DFT results

Calculations on the (11-20) face of trigonal CdHgSTe (P3m1) (slab thickness = 6.6 Å) with LDA yield an IP of 5.77 eV. In the lab, SnO2 (P42/mnm) shows an ionisation energy of 7.9 eV. Calculations on the (0001) surface of SnO2 (P3221) (10.4 Å film) with PBE yield an IP of 7.24 eV. With PBEsol, we obtain for the (0 1 0) face of lautite (CuAsS) (Pnma) (slab thickness = 3.8 Å) an IP of 5.03 eV. Calculations on the (11-20) surface of Ga2Al2As3Sb (R3m) (4.2 Å film) with PBE yield an IP of 5.31 eV. Calculations on the (100) surface of YAlO3 (Pnma) (5.3 Å film) with LDA yield an IP of 6.04 eV. Calculations on the (11-20) face of trigonal CdHgSe2 (P3m1) (slab thickness = 6.5 Å) with PW91 yield an IP of 5.59 eV. With HSE06@PBE, we obtain for the (11-20) face of rhombohedral LN (R3c) (slab thickness = 7.8 Å) an IP of 8.34 eV. Calculations on the (10-10) surface of 4H-SiC (P63mc) (10.7 Å film, hydrogen-capped) with PBEsol yield an IP of 4.99 eV. With HSE06, we obtain for an isolated sheet of monoclinic ZrSnS2Se2 (Pm) (thickness 1 layer) (remark: doubtful) an IP of 6.50 eV. With PBE, we obtain for the (11-20) surface of MgZnO2 (P3m1) (6.5 Å film) an IP of 5.76 eV. With PBE, we obtain for the (11-20) face of rhombohedral InGaNAs (R3m) (slab thickness = 3.7 Å) (remark: doubtful: the cell's symmetry or starting geometry may have kept it from a lower structure) an IP of 5.19 eV. Calculations on the (0 1 0) face of monoclinic InAlGa2S6 (Cm) (slab thickness = 5.5 Å) with HSE06@PBE yield an IP of 6.71 eV.